Simulation summary

crystal	space group	case	method	remark	result
CuAu-I ordered InGaAs2	P-4m2	Be on Ga's site next to S on As's site, In and Ga in alternate (001) planes (the real alloy is mostly random), charge 0, Cs symmetry, local vibrational mode: the 2nd highest of 3	PBEsol at r²SCAN's lattice	-	harmonic vibrational frequency (64-site supercell, single k-point) 417 cm⁻¹
ZrO2:(Y,W) in the polar Pca2₁ phase, on 6.25% and 3.12% of cation sites respectively	-	stress-free, Zr29Y2WO64 SQS supercell, one configuration	r²SCAN+rVV10	-	ECN of O 3.3; mean O bond length 2.139 angstrom
dissociation of adsorbed CH4 into adsorbed CH3 and H on the Cl-covered, Si-terminated NbSi2(10-12) surface (3.9 Cl nm⁻²)	-	cell cross-section 1.53 nm^2	rev-vdW-DF2	this method missed its lab check on clean surfaces' barriers	activation energy from the adsorbed reactant 1.44 eV; E_a,rev (from separately adsorbed products) 1.56 eV; E_TS − E(gas-phase reactant) 1.28 eV; transition-state destabilisation relative to the clean surface, both energies referenced to the gas (positive = less stable) 0.31 eV
amorphous Ga-Zn oxide (Ga:Zn = 1:2)	-	O atom (neighbours Zn at 1.97 Å (which has 4 O), Ga at 1.99 Å (4 O), Zn at 2.02 Å (4 O), Zn at 2.03 Å (4 O); 3.78 Å from the defect) at an O vacancy with one H 4.0 Å away (charge -1; as H on metal; the missing O was bonded to 1 Ga and 2 Zn; the metals nearest to the vacant site are Zn at 1.4 Å, Zn at 1.7 Å, Ga at 2.1 Å, Ga at 3.1 Å and Zn at 3.2 Å)	r²SCAN	not checked against measurements; a learned potential made the glass; metals trap two of the electrons, and in HSE06 such forms are almost never as stable as charge +1; without the cell's charged background, about 0.2 eV higher per unit of positive charge; with the core hole its sign may differ	initial-state chemical shift of the O 1s binding energy from its mean in the defect-free film 0.04 eV; change in the atom's initial-state O 1s binding energy on introducing the defect 0.34 eV
CaF2	Fm-3m	Na on Ca's site next to Na on Ca's site, in its lowest form at each charge	HSE06	the spin is unsure; the supercell may bias an open shell's anisotropy; not checked against measurements	ΔE_f (q = 0) at a hydrostatic volume change ΔV/V_0 = -1.5% 42 meV; ΔE_f (q = 0) at a hydrostatic volume change ΔV/V_0 = +1.5% -52 meV; E_f(ε) − E_f(0) for charge state q = 0, biaxial strain ε = -2% in the (001) plane, most favorable orientation -36 meV; E_f(ε) − E_f(0) for charge state q = 0, biaxial strain ε = +2% in the (001) plane, most favorable orientation -261 meV; change in defect formation energy at -1% strain under uniaxial stress along [110] for charge state 0, most favorable orientation -2 meV; change in defect formation energy at +1% strain under uniaxial stress along [110] for charge state 0, most favorable orientation -41 meV
tungsten monocarbide	P-6m2	boron trapped by the tungsten vacancy, B at a site neighboring 2 C	r²SCAN	rough, from a coarse k-mesh	Ω_rel 0.4 Å3
zincite (zinc monoxide)	-	N replacing O complexed with Na replacing Zn, charge +2, spin 1, about C1 symmetry, nucleus: O with 1 N at 1.25 Å, 1 Zn at 2.11 Å and 1 Na at 2.21 Å, 1.25 Å from the atom with the most spin	DD-PBE0 on HSE06 geometries	-	¹⁷O hyperfine coupling (A_xx + A_yy + A_zz)/3 -26.2 MHz; uniaxial hyperfine constant b of the oxygen-17 nucleus (A∥ = a + 2b) 28.1 MHz; oxygen-17 quadrupole coupling constant (QCC) -7.12 MHz; N↑ − N↓ in the atom's Voronoi cell 0.601 electrons
ordered Ge0.25Si0.75	P-4m2	Ce replacing Ge, atomically ordered alloy, each species in equilibrium with its pure elemental phase	rev-vdW-DF2 with HSE06 band edges	not converged with the cell's size; not checked against measurements	defect formation energy at mid-gap 2.60 eV; favored charge state for the Fermi level at the gap center 0.00 e